At the hybrid DFT (HSE06) level, IrCo3 (#44) shows a N(E) within ~0.2 eV of E_F of 0.361 states/eV per atom, a degree of spin polarisation around E_F of -21.33 % and a largest local magnetic moment (spin contribution) of 2.089 Bohr magnetons.
According to DFT (PBEsol), Nb3Ru4In (#166) (+1.5% biaxial strain in the (0001) plane) has a N(E) within ~0.2 eV of E_F of 1.075 states/eV per atom, an elastic strain energy of 8.033 meV atom⁻¹ and a mean in-plane stress σ_∥ (positive = tensile) of 5.233 GPa.
According to DFT (LDA), SnTi3C2Se2 (#156) has a N(E) within ~0.2 eV of E_F of 0.401 states/eV per atom.
At the hybrid DFT (HSE06) level, TiCr5Ga2 (#115) shows a N(E) within ~0.2 eV of E_F of 0.349 states/eV per atom.